Calculated properties

Formula	Space group	Functional	Result
YSc₂AlN₄	I4/mmm	DFT-PBEsol	bulk modulus 201 GPa
beta-H₂NiO₂	-	LDA+U	lowest optical phonon at the zone centre (negative if imaginary) 354.7 cm⁻¹